Simulation summary

trigonal HfSTe7Zr3 [P3m1, trigonal] (+1.6% biaxial strain in the (0001) plane, other dimensions held) was studied in HSE06+D3(BJ), where its electronic density of states near the Fermi level (within about 0.4 eV) equals 0.130 states/eV per atom.
tetragonal Bi5InSr2 [I4/mmm, tetragonal] was studied in PET-OMat-S (machine-learned potential), where its formation energy per atom equals -0.42 eV/atom.
tetragonal AgIn4Ni3 [P4/mmm, tetragonal] (P4/mmm order with 50% unlike pairs) was studied in LDA (remark: doubtful: it includes the strain energy of another functional's geometry), where its energy per atom referenced to the Im-3m atomic arrangement equals -22.55 meV per atom.
Within GGA-PBEsol, LuFeGe2 [Cmcm] (-3% biaxial strain in the (001) plane) is found to have a calculated electronic band gap of 0.00 eV.